Simulation summary

* TaV$_3$Co$_4$Ge$_4$ (Cc, No. 9): DFT (PBEsol) formation energy -0.4 eV/atom
* Sc$_4$NiZnAlGa (R3m, No. 160): rev-vdW-DF2 (remark: doubtful: it includes the strain energy of another functional's geometry) formation energy -0.5 eV/atom
* Ag$_3$C (P6$_3$22, No. 182): DFT (PBEsol) formation energy 1.0 eV/atom
* Mg$_2$Cd$_3$S$_4$Se (I$\bar{4}$m2, No. 119): DFT (PBEsol) formation energy -0.9 eV/atom
* Ga$_4$Al$_3$N$_3$As$_4$ (Imm2, No. 44): revTPSS (remark: doubtful: it includes the strain energy of another functional's geometry) formation energy -0.3 eV/atom
* Pt$_2$ZnGa$_2$ (P$\bar{3}$m1, No. 164): r2SCAN meta-GGA formation energy -0.6 eV/atom
* Ba$_2$RuBiO$_6$ (Fm$\bar{3}$m, No. 225): HSE06 hybrid DFT (remark: not the ground state) formation energy -1.9 eV/atom
* Ba2Pd4AuP3 (P-4m2): AM05 formation energy -0.7 eV/atom
* perovskite SrVO$_3$: rMS-RPBEl formation energy -2.6 eV/atom
* BaMn$_2$Al$_2$ (I4/mmm, No. 139): r2SCAN meta-GGA formation energy 0.0 eV/atom
* Ta$_2$CSeTe (P3m1, No. 156): RPA@r²SCAN formation energy -0.7 eV/atom
* BaScLiSSe$_2$ (Cmcm, No. 63): SevenNet-l3i5+D3(BJ) (machine-learned potential) formation energy -1.9 eV/atom
* SmCoGa (P4/nmm, No. 129): DFT (PBEsol) formation energy -0.4 eV/atom
* Sc3CuO (P4/mbm): DFT (PBEsol) formation energy -1.4 eV/atom
* AuNi$_2$Sn$_2$ (Pmma, No. 51): TM (remark: doubtful: it includes the strain energy of another functional's geometry) formation energy -0.3 eV/atom
* V$_2$WMoS$_8$ (Imm2, No. 44): r²SCAN+D3(BJ) formation energy -1.1 eV/atom
* Ga8N4As3Sb (P3m1): DFT (PBEsol) formation energy -0.1 eV/atom
* Cd4SnS5 (R-3m): DFT (PBEsol) formation energy -0.5 eV/atom
* HfZr$_2$C$_2$ (P3m1, No. 156): BLYP (remark: doubtful: it includes the strain energy of another functional's geometry) formation energy -0.8 eV/atom
* NaCdInCl$_6$ (P312, No. 149): HSE06 hybrid DFT (remark: doubtful: it includes the strain energy of another functional's geometry) formation energy -1.4 eV/atom
* LaPdPtGe$_2$ (C2, No. 5): r2SCAN meta-GGA formation energy -0.9 eV/atom
* SnGeSi$_{10}$ (P3m1, No. 156): SevenNet-0 (machine-learned potential) formation energy 0.0 eV/atom
* AgMnI$_4$ (C2, No. 5): DFT-LDA (remark: not the ground state; doubtful: it includes the strain energy of another functional's geometry) formation energy -0.5 eV/atom
* Sc$_5$In$_2$N$_7$ (C2/m, No. 12), C2/m ordering, 48% unlike pairs: r2SCAN meta-GGA formation energy -1.5 eV/atom
* Ir$_4$Au$_5$ (I4/mmm, No. 139): DFT (PBEsol) formation energy 0.3 eV/atom
* Hf$_4$RhCu (Cmmm, No. 65): r²SCAN-L formation energy -0.4 eV/atom
* K4In4Po3Te (Cm): PET-MAD-S 1.6 (machine-learned potential) formation energy -0.8 eV/atom
* Sc3Au2Zn2Ge2 (Cm): r²SCAN+SOC formation energy -0.7 eV/atom
* Zr$_2$GeAs$_3$ (P$\bar{4}$m2, No. 115): HSE06 hybrid DFT (remark: doubtful: it includes the strain energy of another functional's geometry) formation energy -0.9 eV/atom
* CsPdBr$_3$ (P6$_3$/mmc, No. 194): r2SCAN meta-GGA formation energy -1.1 eV/atom
* Nb$_2$WCo$_4$Cu (Pmmm, No. 47): TM (remark: doubtful: it includes the strain energy of another functional's geometry) formation energy 0.0 eV/atom
* VNi$_2$Te$_6$ (C2/m, No. 12): r²SCAN+rVV10 formation energy -0.3 eV/atom